Simulation summary

PBE run on Hf₅CN₄ [I4/m, No. 87], neutral vacant Hf site (next to 2 C and 4 N), cell size N_atoms = 30 finished: density of electronic states g(E) within roughly 0.4 eV on either side of the Fermi level = 0.232 states/eV per atom
WC run on TaB [Cmcm], (001) surface, 7.9 Å film finished: work function Φ = 3.71 eV; vs observed: TaB (Cmcm): work function = 2.9 eV
PBE run on Hf2CN [R-3m], neutral C vacancy, 28-atom cell finished: density of electronic states g(E) within roughly 0.4 eV on either side of the Fermi level = 0.247 states/eV per atom
PBE run on Ni₂In₃ [P3̄m1, No. 164] finished: density of electronic states g(E) within roughly 0.4 eV on either side of the Fermi level = 0.362 states/eV per atom